## Ti₅VAlC₃ in R3m, #160, neutral Al antisite on the vanadium site, 40-atom cell
r2SCAN meta-GGA results
remark: doubtful
M_tot per cell: 1.929 μ_B
highest spin moment of any atom: 0.918 μ_B

## BaMgS₂O₈ in R3̄, #148, vanadium-for-S substitution, 25% V
DFT-LDA results
M_tot per cell: 1 μ_B
highest spin moment of any atom: 0.245 μ_B

## MgCd4Zn3S8 in P3m1, Sb substituting for S (site 5 of 8), 1 in 24
r2SCAN meta-GGA results
remark: doubtful: two programs disagree under PBEsol
M_tot per cell: 1 μ_B

## MoTe₂, Al-for-Mo substitution in a sheet, 1 in 12
N12-SX results
M_tot per cell: 0.999 μ_B
highest spin moment of any atom: 0.138 μ_B